{"formula": "As1 Ba1 Sb1(010)", "sg": "P2₁/m, no. 11", "case": "8.5 Å thick film", "xc": "r2SCAN+SOC", "workfunction [eV]": 3.36}
{"formula": "Ga2PAs", "sg": "P21/m", "case": "(010) surface, 5.9 Å film", "xc": "r2SCAN+SOC", "conduction band minimum below the vacuum level [eV]": 4.81}
{"formula": "YAlCO", "sg": "R-3m", "xc": "DFT (PBEsol)", "formation enthalpy [eV per atom]": -1.70}
{"formula": "In2 P1 Sb1(110)", "sg": "Amm2, no. 38", "case": "6.4 Å thick film", "xc": "DFT (PBEsol)", "average nearest-neighbor distance [Å]": 2.709, "film thickness measured between the outermost atomic centers [Å]": 5.491, "shortest interatomic distance d_min [Å]": 2.528}